Calculated properties

amorphous multicomponent oxide with In, Ga and Zn cations in a mole ratio of 2:1:2, In atom (bonded to 5 O; 3.41 Å from the defect) at an O vacancy (charge 0; the missing O was bonded to 2 Ga and 1 Zn; nearest metals Ga at 1.3 Å, Zn at 1.9 Å, Ga at 2.7 Å, Zn at 2.8 Å and In at 3.4 Å)
functional: r²SCAN
remark: such values missed their lab check, which had only other elements; a learned potential made the glass; includes a lasting rearrangement of the glass
quadrupole coupling C_Q of ¹¹⁵In: 127 MHz
field-gradient asymmetry η: 0.36

amorphous In-Ga-Zn oxide (In:Ga:Zn = 10:1:1), In atom (bonded to 4 O; to 5 O without the defect; 3.63 Å from the defect) at an O vacancy (charge +2; the missing O was bonded to 2 In and 1 Zn; nearest metals Zn at 1.7 Å, In at 2.5 Å, In at 2.6 Å, In at 3.4 Å and In at 3.5 Å)
functional: r²SCAN
remark: such values missed their lab check, which had only other elements; a learned potential made the glass
quadrupole coupling C_Q of ¹¹⁵In: -287 MHz
field-gradient asymmetry η: 0.08

amorphous oxide of In and Ga in the atomic ratio 1:2, In atom (bonded to 6 O; 3.01 Å from the defect) at interstitial H (charge +1; as a hydroxyl; nearest metals Ga at 2.4 Å, In at 2.8 Å, Ga at 2.8 Å, In at 3.0 Å and Ga at 3.1 Å)
functional: r²SCAN
remark: such values missed their lab check, which had only other elements; a learned potential made the glass
quadrupole coupling C_Q of ¹¹⁵In: -339 MHz
field-gradient asymmetry η: 0.09

amorphous oxide of In and Ga in the atomic ratio 3:1, In atom (bonded to 6 O; 2.70 Å from the defect) at interstitial H (charge +1; as a hydroxyl; nearest metals Ga at 2.5 Å, In at 2.5 Å, Ga at 2.7 Å, In at 2.7 Å and Ga at 3.0 Å)
functional: r²SCAN
remark: such values missed their lab check, which had only other elements; a learned potential made the glass; includes a lasting rearrangement of the glass
quadrupole coupling C_Q of ¹¹⁵In: -206 MHz
field-gradient asymmetry η: 0.53

amorphous In-Zn oxide (In:Zn = 5:1), In atom (bonded to 5 O and 1 H; to 5 O without the defect; 2.18 Å from the defect) at an O vacancy holding two H (charge 0; as two H on metals; the missing O was bonded to 3 In; nearest metals In at 2.0 Å, In at 2.1 Å, In at 2.2 Å, In at 3.3 Å and Zn at 3.3 Å)
functional: LAK on r2SCAN geometries
remark: such values missed their lab check, which had only other elements; a learned potential made the glass
quadrupole coupling C_Q of ¹¹⁵In: 287 MHz

amorphous multicomponent oxide with In, Ga and Zn cations in a mole ratio of 2:3:1, In atom (neighbours O at 2.07, 2.11, 2.27 and 2.38 Å; H at 1.78 Å; nearest metal Ga at 3.28 Å; 1.65 Å from the defect) at an O vacancy holding one H (charge -1; as H on metal; the missing O was bonded to 2 In and 1 Ga; nearest metals In at 1.6 Å, Ga at 2.4 Å, In at 2.4 Å, Ga at 2.8 Å and Zn at 3.1 Å)
functional: HSE06 on r2SCAN geometries
remark: such values missed their lab check, which had only other elements; a learned potential made the glass; metals trap two of the electrons, and in HSE06 such forms are almost never as stable as charge +1
quadrupole coupling C_Q of ¹¹⁵In: -471 MHz
field-gradient asymmetry η: 0.25

amorphous oxide of In and Zn in the atomic ratio 1:1, In atom (bonded to 5 O at 2.02 to 2.23 Å), defect-free, quenched sample 6
functional: r²SCAN
remark: such values missed their lab check, which had only other elements; a learned potential made the glass
quadrupole coupling C_Q of ¹¹⁵In: -326 MHz
field-gradient asymmetry η: 0.46

amorphous In-Ga oxide (In:Ga = 1:5), In atom (bonded to 5 O; 2.59 Å from the defect) at interstitial H (charge -1; as a hydroxyl; nearest metals Ga at 2.4 Å, Ga at 2.5 Å, In at 2.6 Å, Ga at 3.0 Å and Ga at 3.1 Å)
functional: HSE06 on r2SCAN geometries
remark: such values missed their lab check, which had only other elements; a learned potential made the glass; metals trap two of the electrons, and in HSE06 such forms are almost never as stable as charge +1
quadrupole coupling C_Q of ¹¹⁵In: -255 MHz